Computed values

When Rb4B9S9(001) surface in P-1 (Rb termination above S) is calculated with r²SCAN, the surface energy is 0.17 J/m². We ran r²SCAN on Sc5Ir4Si10(100) surface in P4/mbm (half a layer of ScSi2 termination above Ir) and found that its surface energy is 1.78 J/m². When the (001) surface of KInP2O7 in P21/c (ending in half a plane of O over O) is calculated with r²SCAN, the surface energy is 0.55 J/m². When the (100) surface of K2SnBi in Pbcm (ending in Sn over K) is calculated with r2SCAN+rVV10, the surface energy is 0.39 J/m². When the (010) surface of Rh2O3 in Pbcn (ending in O over 2 O) is calculated with r²SCAN, the surface energy is 2.05 J/m². We ran r²SCAN on FeBe5(110) surface in F-43m (half a layer of Be termination above FeBe3) and found that its surface energy is 2.30 J/m². When BaFe2(P2O7)2(001) surface in P-1 (half a layer of Ba termination above O) is calculated with r2SCAN+U, the surface energy is 0.63 J/m². When the (10-10) surface of Mg9Si5 in P63/m (ending in 2 Mg over Mg3Si3) is calculated with r²SCAN, the surface energy is 1.10 J/m².